{"compound": "gas-phase dissociative electron attachment e⁻ + LaCl2(OEt) → LaCl2 + OEt⁻", "method": "r²SCAN-D4//ωB97X-D3(BJ)", "remark": "not checked against measurements", "0 K thermochemical threshold energy [eV]": 3.22}
{"compound": "W₂N", "space_group": "I4₁/amd", "system": "K substitutional on W (K_W)", "method": "PBEsol on r²SCAN geometries", "remark": "not checked against measurements; the host's order may not be its lowest", "heat of solution of potassium (references: bulk K and bulk W) [eV]": 2.95}
{"compound": "elementary step Si₃H₈* → SiH₃SiH₂* + SiH₃* on NiSi(111) (Ni/Si termination) precovered with 2.6 PF₃ per nm²", "system": "1.16 nm² surface supercell", "method": "RPBE//rev-vdW-DF2", "remark": "the layer rearranges into a higher form than its reference, and a lower one may exist; a lower path, on which other bonds change too, may exist", "reverse activation energy relative to the separately adsorbed products [eV]": 2.58, "ETS relative to the gas-phase reactant [eV]": 2.24, "ΔETS relative to the clean surface (gas-phase reference for both) [eV]": 1.09}
{"compound": "monoclinic HfO2", "space_group": "P21/c", "system": "Lu on Hf's site next to a vacancy of O, in its lowest form at each charge", "method": "r2SCAN", "remark": "not checked against measurements", "relaxation volume in charge state -1 with the Fermi level at the valence band maximum [Å^3]": 3.8, "relaxation volume for q = -1, EF at the CBM [Å^3]": 2.9, "dΔE_f/dε for (001) in-plane biaxial strain (positive in tension), q = -1, εF = 0 at the VBM [meV/%]": -104, "dE^f/dε under [100] uniaxial tension, charge state -1, EF = EV [meV/%]": -63}
{"compound": "gas-phase ligand exchange VOCl3 + Al(N(CH3)2)3 → VO(N(CH3)2)Cl2 + Al(N(CH3)2)2Cl", "method": "PBE0-D3(BJ)//ωB97X-D3(BJ)", "remark": "not checked against measurements", "ΔrH(298 K) [kJ mol⁻¹]": -103.2}
{"compound": "clean amorphous InGaZnO₄ surface", "system": "one impact of a neutral 25 eV Ar atom, impacting along the normal, with in-plane distances of 1.57 Å from Ga (1.9 Å below the surface top) and 1.76 Å from O (2.2 Å below the surface top), at 0 K", "method": "RPBE on r²SCAN geometries", "remark": "not checked against measurements; one trajectory, not a mean; a learned potential made the glass", "ΔE_final of the relaxed Ar-holding slab and everything that left it, at rest, relative to the untouched slab plus free Ar [eV]": 2.31}
{"compound": "a-InZnO (In:Zn = 1:3)", "system": "O atom (bonded to 1 In and 3 Zn; 3.15 Å from the defect) at interstitial H (charge +1; as a hydroxyl; nearest metals Zn at 2.4 Å, Zn at 2.5 Å, In at 2.6 Å, In at 2.7 Å and In at 2.7 Å)", "method": "HSE06 on r²SCAN geometries", "remark": "such values missed their lab check; a learned potential made the glass", "C_Q (e²qQ/h) of ¹⁷O [MHz]": 2.80}
{"compound": "Mo₅Si₃-on-Mo₅Si₃(110) thermal ALD (Si-terminated starting surface, MoO₂Br₂ pulse then SiH₂Cl₂ pulse)", "system": "doses: 10 Pa for 2 s then 100 Pa for 10 s, with 5 s purges", "method": "a mean-field microkinetic model on optB88-vdW//rev-vdW-DF2 (worse than guessing on published processes)", "remark": "this model missed its lab check; some by-products' volatility is assumed; saturation is unsure, as dense layers rebuild the surface; no growth of Mo5Si3, with solid SiO2 favoured; that may be false, as this functional puts deposition too far uphill", "net Mo deposition per ALD cycle at 100 °C [atoms/nm²]": 0.00, "net Si deposition per ALD cycle at 100 °C [atoms/nm²]": 0.00, "net Mo deposition per ALD cycle at 200 °C [atoms/nm²]": 0.00, "net Si deposition per ALD cycle at 200 °C [atoms/nm²]": 0.00, "net Mo deposition per ALD cycle at 300 °C [atoms/nm²]": 0.00, "net Si deposition per ALD cycle at 300 °C [atoms/nm²]": 0.00}